DFT results

Si2TeS (P21) by r2SCAN+rVV10 => D_calc 3.48 g/cm3, E_hull (compound itself excluded from the hull) 82 meV/atom, cohesive energy per atom 4.04 eV atom⁻¹
Ag2InBS4 (I-4) by r²SCAN => D_calc 4.82 g/cm3, E_hull (compound itself excluded from the hull) 23 meV/atom, cohesive energy per atom 3.72 eV atom⁻¹
Ag2LiGe (Fm-3m) by r²SCAN => D_calc 7.62 g/cm3, E_hull (compound itself excluded from the hull) 48 meV/atom, cohesive energy per atom 2.91 eV atom⁻¹, DOS at the Fermi level 0.24 per eV per atom
La2PoTe3 (P-4m2) by r2SCAN+rVV10 => D_calc 7.37 g/cm3, E_hull (compound itself excluded from the hull) -3 meV/atom, cohesive energy per atom 4.63 eV atom⁻¹, DOS at the Fermi level 0.19 per eV per atom
IBr (iodine bromide) (Pnma) by r2SCAN+D4 => D_calc 4.72 g/cm3, E_hull (compound itself excluded from the hull) 19 meV/atom; vs experimental value: IBr (Cmc21): density = 4.42 g/cm³ (298 K)
HfBi2La2CaO4 (Amm2) by r²SCAN => D_calc 7.64 g/cm3, E_hull (compound itself excluded from the hull) 106 meV/atom, cohesive energy per atom 5.94 eV atom⁻¹, DOS at the Fermi level 0.14 per eV per atom
AlS (aluminum monosulfide) (P-3m1) by r²SCAN => D_calc 2.14 g/cm3, E_hull (compound itself excluded from the hull) 28 meV/atom, cohesive energy per atom 4.28 eV atom⁻¹
NbVO5 (P4/nmm) by r²SCAN => D_calc 3.98 g/cm3, E_hull (compound itself excluded from the hull) 33 meV/atom, cohesive energy per atom 6.30 eV atom⁻¹